HfFe2PbO6 [Pmn21]
functional: HSE
remark: not the ground state
largest spin moment on one atom: 4.171 μB

Au5V [P2/m]
functional: optPBE-vdW
density of states within about 0.4 eV of the Fermi level: 0.770 states/eV per atom
spin polarisation near the Fermi level: 45.78 %
largest spin moment on one atom: 2.340 μB

(110) chalcopyrite BeGeAs2 surface, 3.8 Å thick film
functional: HSE
calculated band gap: 1.6 eV

ZnIr2Cr [P4/mmm]
functional: vdW-DF3-opt2
density of states within about 0.4 eV of the Fermi level: 0.733 states/eV per atom

V2Ta2PbO11 [R-3m]
functional: DD-RSH-CAM
median energy of the optical transitions: 8.911 eV

(001) Ga2Nb3C surface [P4132], 7.0 Å thick film
functional: r²SCAN
mean distance to the nearest neighbour: 2.255 Å
distance between the film's outermost nuclei: 6.135 Å
shortest distance between two atoms: 1.959 Å

(010) SnCsFBr2 surface [P21/m], 13.1 Å thick film
functional: HSE
remark: doubtful: the cells may differ in a second way, such as a distortion that only some of them made, so their differences needn't come from the stated change
calculated band gap: 3.9 eV

Sn6GaBa2 [Fm-3m]
functional: r²SCAN
volume: 31 Å³ per atom